Simulation summary

a-Ga2O3, O atom (bonded to 3 Ga; 3.20 Å from the defect) at an O vacancy holding two H (charge 0; as two H on metals; the missing O was bonded to 3 Ga; nearest metals Ga at 1.7 Å, Ga at 2.1 Å, Ga at 2.9 Å, Ga at 3.2 Å and Ga at 3.5 Å); LAK on r2SCAN geometries (remark: such values missed their lab check; a learned potential made the glass); ¹⁷O C_Q: 5.44 MHz
amorphous oxide with a metal composition of In:Ga:Zn = 1:4:1, O atom (bonded to 2 Ga and 2 Zn; 3.41 Å from the defect) at interstitial H (charge +1; as a hydroxyl; nearest metals Ga at 2.4 Å, Ga at 2.4 Å, Zn at 2.4 Å, Ga at 2.8 Å and Zn at 3.1 Å); HSE06 on r2SCAN geometries (remark: such values missed their lab check; a learned potential made the glass); ¹⁷O C_Q: 4.33 MHz
amorphous indium-zinc oxide (2:1 In:Zn), O atom (bonded to 3 In and 1 Zn at 2.04 to 2.17 Å) (the lower in coupling of 2 such), no defects, quench #5; r2SCAN with semicore states (remark: such values missed their lab check; a learned potential made the glass; the sign means little, as η is near 1); ¹⁷O C_Q: 0.90 MHz
amorphous gallium-zinc oxide (5:1 Ga:Zn), O atom (bonded to 3 Ga; 2.60 Å from the defect) at interstitial H (charge -1; as a hydroxyl; nearest metals Ga at 2.4 Å, Ga at 2.5 Å, Ga at 2.6 Å, Ga at 3.1 Å and Ga at 3.2 Å); HSE06 on r2SCAN geometries (remark: such values missed their lab check; a learned potential made the glass; metals trap two of the electrons; includes a lasting rearrangement of the glass); ¹⁷O C_Q: 5.64 MHz
amorphous oxide with a metal composition of In:Ga:Zn = 2:1:2, O atom (bonded to 2 In, 1 Ga and 1 Zn; 3.75 Å from the defect) at interstitial H (charge +1; as a hydroxyl; nearest metals Zn at 2.5 Å, In at 2.7 Å, Zn at 2.7 Å, In at 2.8 Å and In at 3.5 Å); HSE06 on r2SCAN geometries (remark: such values missed their lab check; a learned potential made the glass; includes a lasting rearrangement of the glass); ¹⁷O C_Q: 1.76 MHz
amorphous indium-gallium oxide (3:1 In:Ga), O atom (bonded to 2 In and 1 Ga; 3.63 Å from the defect) at interstitial H (charge +1; as a hydroxyl; nearest metals Ga at 2.4 Å, In at 2.6 Å, In at 2.7 Å, In at 2.9 Å and In at 3.1 Å); LAK on r2SCAN geometries (remark: such values missed their lab check; a learned potential made the glass); ¹⁷O C_Q: 5.34 MHz
amorphous indium-gallium oxide (1:1 In:Ga), O atom (bonded to 3 In; 3.95 Å from the defect) at interstitial H (charge +1; as a hydroxyl; nearest metals Ga at 2.4 Å, In at 2.6 Å, In at 2.6 Å, In at 2.7 Å and In at 2.9 Å); LAK on r2SCAN geometries (remark: such values missed their lab check; a learned potential made the glass); ¹⁷O C_Q: 6.38 MHz
amorphous indium-gallium oxide (1:2 In:Ga), O atom (bonded to 2 In and 1 Ga; 2.75 Å from the defect) at an O vacancy holding one H (charge +1; as H on metal; the missing O was bonded to 1 In and 2 Ga; nearest metals Ga at 1.9 Å, In at 2.3 Å, Ga at 2.5 Å, Ga at 2.8 Å and Ga at 3.5 Å); DFT (r2SCAN) (remark: such values missed their lab check; a learned potential made the glass; the sign means little, as η is near 1); ¹⁷O C_Q: 4.34 MHz; ηQ: 0.93
amorphous indium-gallium oxide (1:5 In:Ga), O atom (bonded to 3 Ga at 1.83 to 1.98 Å), no defects, quench #3; LAK on r2SCAN geometries (remark: such values missed their lab check; a learned potential made the glass); ¹⁷O C_Q: 4.33 MHz
amorphous gallium-zinc oxide (1:1 Ga:Zn), O atom (bonded to 2 Ga and 1 Zn; 2.53 Å from the defect) at interstitial H (charge +1; as a hydroxyl; nearest metals Zn at 2.3 Å, Ga at 2.3 Å, Zn at 2.4 Å, Ga at 2.6 Å and Ga at 2.6 Å); HSE06 on r2SCAN geometries (remark: such values missed their lab check; a learned potential made the glass); ¹⁷O C_Q: 6.14 MHz
amorphous gallium-zinc oxide (1:2 Ga:Zn), O atom (bonded to 1 Ga and 2 Zn at 1.82 to 1.96 Å), no defects, quench #4; r2SCAN with semicore states (remark: such values missed their lab check; a learned potential made the glass); ¹⁷O C_Q: 4.86 MHz
amorphous Ga-Zn oxide (Ga:Zn = 2:1), O atom (bonded to 3 Ga and 1 Zn; to 3 Ga without the defect; 2.61 Å from the defect) at interstitial H (charge -1; as a hydroxyl; nearest metals Ga at 2.4 Å, Zn at 2.7 Å, Ga at 2.8 Å, Ga at 3.0 Å and Ga at 3.0 Å); LAK on r2SCAN geometries (remark: such values missed their lab check; a learned potential made the glass; metals trap two of the electrons); ¹⁷O C_Q: 1.14 MHz
amorphous indium-zinc oxide (1:3 In:Zn), O atom (bonded to 4 Zn; 2.70 Å from the defect) at interstitial H (charge +1; as a hydroxyl; nearest metals Zn at 2.4 Å, Zn at 2.5 Å, Zn at 2.7 Å, In at 2.8 Å and Zn at 3.0 Å); DFT (r2SCAN) (remark: such values missed their lab check; a learned potential made the glass; the sign means little, as η is near 1); ¹⁷O C_Q: -1.42 MHz; ηQ: 1
amorphous oxide with a metal composition of In:Ga:Zn = 1:3:2, O atom (bonded to 1 In, 1 Ga and 1 Zn; to 1 In, 2 Ga and 1 Zn without the defect; 1.59 Å from the defect) at an O vacancy (charge +2; the missing O was bonded to 1 In, 2 Ga and 1 Zn; nearest metals In at 2.1 Å, Zn at 2.3 Å, Ga at 2.4 Å, Ga at 2.4 Å and In at 2.8 Å); DFT (r2SCAN) (remark: such values missed their lab check; a learned potential made the glass); ¹⁷O C_Q: 4.56 MHz; ηQ: 0.67
amorphous indium-zinc oxide (1:1 In:Zn), O atom (bonded to 1 In and 2 Zn; 3.12 Å from the defect) at an O vacancy holding one H (charge -1; as H on metal; the missing O was bonded to 1 In and 2 Zn; nearest metals Zn at 1.8 Å, In at 2.4 Å, Zn at 2.4 Å, In at 3.4 Å and Zn at 3.7 Å); LAK on r2SCAN geometries (remark: such values missed their lab check; a learned potential made the glass; it may ionize in a larger cell; metals trap two of the electrons, and in HSE06 such forms are almost never as stable as charge +1); ¹⁷O C_Q: -3.11 MHz
amorphous In-Ga-Zn oxide (In:Ga:Zn = 3:2:1), O atom (bonded to 1 In, 2 Ga and 1 Zn; 2.34 Å from the defect) at an O vacancy holding one H (charge -1; as H on metal; the missing O was bonded to 1 In, 2 Ga and 1 Zn; nearest metals Ga at 1.8 Å, Ga at 2.2 Å, In at 2.5 Å, Ga at 3.0 Å and Zn at 3.2 Å); HSE06 on r2SCAN geometries (remark: such values missed their lab check; a learned potential made the glass; it may ionize in a larger cell; metals trap two of the electrons, and in HSE06 such forms are almost never as stable as charge +1; includes a lasting rearrangement of the glass; the sign means little, as η is near 1); ¹⁷O C_Q: -3.28 MHz